{"formula": "pseudocubic CdIn2Se4", "xc": "r2SCAN+rVV10 and r2SCAN", "largest longitudinal e [C/m²]": 0.31, "largest longitudinal d [pC/N]": 6.2, "largest shear d [pC/N]": 11.5, "size of hydrostatic d [pC/N]": 0.0, "largest longitudinal g [mV m/N]": 65.7, "largest thickness coupling k2 [%]": 1.5}
{"formula": "HfS6Ti", "sg": "Pm, no. 6", "xc": "r2SCAN+rVV10 and r2SCAN", "largest longitudinal e [C/m²]": 0.11, "largest longitudinal d [pC/N]": 2.0, "largest shear d [pC/N]": 2.2, "size of hydrostatic d [pC/N]": 1.5, "largest longitudinal g [mV m/N]": 36.1, "largest thickness coupling k2 [%]": 0.4}
{"formula": "N2SiZn", "sg": "I-42d, no. 122", "xc": "DFT (r2SCAN)", "largest longitudinal e [C/m²]": 0.45, "largest longitudinal d [pC/N]": 1.3, "largest shear d [pC/N]": 2.4, "size of hydrostatic d [pC/N]": 0.0, "largest longitudinal g [mV m/N]": 15.4, "largest thickness coupling k2 [%]": 0.6}
{"formula": "BaBeO4Si", "sg": "Cm, no. 8", "xc": "DFT (r2SCAN)", "largest longitudinal e [C/m²]": 0.76, "size of hydrostatic d [pC/N]": 3.3, "largest thickness coupling k2 [%]": 3.5}
{"formula": "S2Se", "sg": "C2, no. 5", "xc": "r2SCAN+rVV10 and r2SCAN", "largest longitudinal e [C/m²]": 0.12, "size of hydrostatic d [pC/N]": 5.3, "largest thickness coupling k2 [%]": 1.2, "largest clamped film e31f [C/m²]": 0.10, "largest harvesting figure [GPa]": 0.16}
{"formula": "CuNiO12V4", "sg": "C2, no. 5", "xc": "r2SCAN+U and HSE06", "largest longitudinal e [C/m²]": 0.14, "largest longitudinal d [pC/N]": 1.5, "largest shear d [pC/N]": 4.9, "size of hydrostatic d [pC/N]": 0.6, "largest longitudinal g [mV m/N]": 19.3, "largest thickness coupling k2 [%]": 0.2}
{"formula": "BaGaF5", "sg": "P212121", "xc": "DFT (r2SCAN)", "largest longitudinal e [C/m²]": 0.08, "largest longitudinal d [pC/N]": 1.3, "largest shear d [pC/N]": 5.6, "size of hydrostatic d [pC/N]": 0.0, "largest longitudinal g [mV m/N]": 16.6, "largest thickness coupling k2 [%]": 0.1}
{"formula": "CuInMn2Se4", "sg": "I-42m, no. 121", "xc": "r2SCAN+rVV10 and HSE06", "largest longitudinal e [C/m²]": 0.14, "largest longitudinal d [pC/N]": 2.7, "largest shear d [pC/N]": 5.7, "size of hydrostatic d [pC/N]": 0.0, "largest longitudinal g [mV m/N]": 33.7, "largest thickness coupling k2 [%]": 0.2}
{"formula": "F6GaInMn", "sg": "P312, no. 149", "xc": "r2SCAN+U and HSE06", "largest longitudinal e [C/m²]": 0.32, "largest longitudinal d [pC/N]": 14.5, "largest shear d [pC/N]": 30.1, "size of hydrostatic d [pC/N]": 0.0, "largest longitudinal g [mV m/N]": 150, "largest thickness coupling k2 [%]": 1.6}
{"formula": "Ta2Ir2InSb", "sg": "I-42d", "xc": "DFT (r2SCAN)", "largest longitudinal e [C/m²]": 0.92, "largest longitudinal d [pC/N]": 5.4, "largest shear d [pC/N]": 9.5, "size of hydrostatic d [pC/N]": 0.0, "largest longitudinal g [mV m/N]": 22.9, "largest thickness coupling k2 [%]": 1.2}
{"formula": "Ba3InIrO9Ru", "sg": "P63mc, no. 186", "xc": "r2SCAN and HSE06", "largest longitudinal e [C/m²]": 0.19, "size of hydrostatic d [pC/N]": 0.1, "largest thickness coupling k2 [%]": 0.1, "largest clamped film e31f [C/m²]": 0.52, "largest harvesting figure [GPa]": 1.4}
{"formula": "CuGa5S8", "sg": "C2, no. 5", "xc": "DFT (r2SCAN)", "largest longitudinal e [C/m²]": 0.10, "largest longitudinal d [pC/N]": 1.1, "largest shear d [pC/N]": 2.3, "size of hydrostatic d [pC/N]": 0.2, "largest longitudinal g [mV m/N]": 13.7, "largest thickness coupling k2 [%]": 0.1}